## GaScN₂ (space group P3m1), +3% biaxial strain in the (11-20) plane
GW (G0W0 from PBE) results
calculated smallest valence-to-conduction band gap at the same k-point: 2.675 eV